Computed values

Pm-3m YZn(111) on Fm-3m La(111) was studied in r²SCAN+rVV10, where its work of separation equals 2.21 J m⁻², its d_min (film–substrate) equals 2.96 angstrom and its ΔΦ (YZn relative to La) equals 0.523 eV.
Co(0001) on top of La2SiO5(−101) (X1 oxyorthosilicate type) was studied in r²SCAN+rVV10 (remark: this method failed a lab check: a work of adhesion's change between two substrates), where its work of separation equals 1.05 J m⁻², its adhesion work (no more than twice the surface energy of the metal) equals 1.05 J m⁻² and its equilibrium contact angle equals 126 degrees.
PbI2(0001) [P63mc] [4H polytype] with a ZrC(100) [Fm-3m] overlayer was studied in r²SCAN+rVV10 with HSE06 band edges (remark: this method failed a lab check: a barrier's change between two metals on one substrate), where its Schottky barrier Φn equals -0.322 eV and its Schottky barrier Φp equals 2.52 eV.
Within r²SCAN+rVV10 with HSE06 band edges, ZnSe2(110) [Pa-3] with a Cu(110) [Fm-3m] overlayer (remark: this method failed a lab check: a barrier's change between two metals on one substrate) is found to have a Schottky barrier Φn of 1.16 eV and a Schottky barrier Φp of 0.495 eV.
an Al0.625Ga0.375As0.5625P0.4375/AlAs heterostructure, pseudomorphic on GaAs(001) was studied in HSE06 with spin–orbit coupling, where its barrier height for electrons going from Al0.625Ga0.375As0.5625P0.4375 to AlAs equals 0.0169 eV, its barrier height for holes going from Al0.625Ga0.375As0.5625P0.4375 to AlAs equals 0.0763 eV, its calculated band gap of Al0.625Ga0.375As0.5625P0.4375 equals 1.88 eV and its calculated band gap of AlAs equals 1.97 eV.
Within r²SCAN+rVV10 with HSE06 band edges, Y2O3(110) [Ia-3] with a Dy2O3(110) [Ia-3] overlayer (remark: 4f levels left out) is found to have a barrier height for holes going from Dy2O3 to Y2O3 of 0.131 eV and a barrier height for electrons going from Y2O3 to Dy2O3 of -0.0556 eV.
TiPtGe(110) [F-43m] with a Na(110) [Im-3m] overlayer was studied in r²SCAN+rVV10 (remark: this method failed a lab check: work of separation), where its work of separation equals 1.68 J m⁻².
Within r²SCAN+rVV10, CdS(10-10) [P63mc] with a KN3(100) [I4/mcm] overlayer is found to have a work of separation of 0.342 J m⁻², a d_min (film–substrate) of 2.40 angstrom and an interfacial dipole shift of -1.18 eV.